Simulation summary

According to r²SCAN, Al₃Pt₂RuTh₃ (space group P-62c) has a magnetic moment per atom of 0.00 Bohr magnetons per atom.
At the r²SCAN level, Cu₄Fr₅O₉ (space group Immm) shows a mass density of 5.86 g/cc and a ΔE vs. competing phases of 81 meV per atom.
According to HSE06, KPd2F6 (space group R-3) has an atomic volume of 15.8 Å3/atom.
At the HSE06 level, InCd₂AgSe₄ (space group P-42c) shows a calculated Eg^dir of 1.11 eV.